DFT results

Formula & Space group & Functional & ρλ product along the least favorable axis [×10⁻¹⁶ Ω m²] & Spin polarization of the current [%] \\
\hline
Pt$_2$NiAl & P4/mmm & r2SCAN & 14.4 & 1 \\